Calculated properties

MgZn₃Se₃Te (P3m1), point defect Sb_Te, substitution level 1/4 | r2SCAN+D4 (remark: doubtful: the moment doesn't fit the electron count, so bands are partly filled on this k-mesh) | net spin moment of the cell 0.556 μB | largest spin moment on one atom 0.137 μB